Bi1 S3 Sc1, sheet by PBE+D3(BJ) => unit-cell parameter a 3.647 Å, cell parameter along the b axis 13.98 Å, average distance from each atom to its closest neighbor 2.545 Å, out-of-plane distance between the outermost atoms 6.955 Å
α-Si$_3$N$_4$, uniaxial strain ε = -1.5% along [0001] by PBEsol => unit-cell parameter a 7.801 Å, length of lattice vector c 5.550 Å, crystal density 3.186 g/cm3, average distance from each atom to its closest neighbor 1.727 Å, shortest center-to-vertex distance in the Si coordination polyhedron 1.719 Å, longest Si bond length in the first coordination shell 1.746 Å; vs measured: unstrained Si3N4 (trigonal, P31c): density 3.17 g/cm³; unstrained Si3N4 (α, P31c): a = 7.748, c = 5.617 Å (polycrystal, X-ray diffraction)
AuVMoC2 (space group Pnnm) by PBE => unit-cell parameter a 7.535 Å, cell parameter along the b axis 10.84 Å, length of lattice vector c 2.847 Å
HfTi2TaN4 (space group P3m1) by PBE => unit-cell parameter a 3.010 Å, length of lattice vector c 21.29 Å, crystal density 10.16 g/cm3, average distance from each atom to its closest neighbor 2.175 Å, shortest center-to-vertex distance in the Hf coordination polyhedron 2.204 Å, longest Hf bond length in the first coordination shell 2.264 Å
orthorhombic Al3 Ru2 Ti3 (space group Pmm2, #25), uniaxial strain ε = -1.6% along [100] by PBE => unit-cell parameter a 3.126 Å, cell parameter along the b axis 4.372 Å, length of lattice vector c 8.784 Å, crystal density 5.903 g/cm3, average distance from each atom to its closest neighbor 2.619 Å, shortest center-to-vertex distance in the Al coordination polyhedron 2.545 Å
PbNiBO4 (space group Ccc2) by PBE+U => unit-cell parameter a 8.467 Å, cell parameter along the b axis 16.02 Å, length of lattice vector c 6.160 Å
rhombohedral ordered SnSe$_{0.2}$Te$_{0.8}$ (space group R$\bar{3}$m, #166), biaxially strained by -0.5% in the (0001) plane by PBEsol => unit-cell parameter a 4.379 Å, length of lattice vector c 54.05 Å, crystal density 6.564 g/cm3, average distance from each atom to its closest neighbor 3.091 Å, shortest center-to-vertex distance in the Sn coordination polyhedron 2.995 Å, longest Sn bond length in the first coordination shell 3.136 Å
MgCd2ZnS4 (space group P3m1), +1.5% biaxial strain in the (0001) plane by PBEsol => unit-cell parameter a 4.059 Å, length of lattice vector c 13.00 Å, crystal density 3.962 g/cm3, average distance from each atom to its closest neighbor 2.430 Å, shortest center-to-vertex distance in the S coordination polyhedron 2.324 Å, longest S bond length in the first coordination shell 2.529 Å